Ga$_3$Al$_2$N$_3$Sb$_2$ (Cm)
functional: TASK
computed band gap: 0.00 eV

ZrCu4Zn (F-43m)
functional: DFT-HSE06
computed band gap: 0.00 eV

C7H4NiO2S7 (C2/c), at 4 GPa
functional: DFT-r2SCAN
hole mass (harmonic mean over directions): 2.926 m_e

Hf4GaGeB2 (P-6m2)
functional: PET-MAD-S 1.6 (machine-learned potential)
elastic constant C44: 96.93 GPa
Poisson's ratio (Hill average): 0.240
longitudinal speed of sound in a polycrystal: 4.517 km/s
transverse speed of sound in a polycrystal: 2.643 km/s
elastic Debye temperature: 338.4 K

InCrBF6 (P1), spins parallel
functional: DFT-r2SCAN
largest spin moment on one atom: 3.436 μB

C$_{56}$H$_{62}$Sn$_2$ (P$\bar{1}$)
functional: r2SCAN+D3(BJ)
remark: doubtful: it includes the strain energy of another functional's geometry
formation energy: -0.05 eV per atom

HgP2 (P63/mmc), +3% biaxial strain in the (0001) plane, other dimensions held
functional: rev-vdW-DF2
mean in-plane stress, positive in tension: 3.398 GPa

Fe$_9$Al$_2$Ga (P$\bar{3}$m1)
functional: LDA (VWN)
magnetic moment: 1.71 μB per atom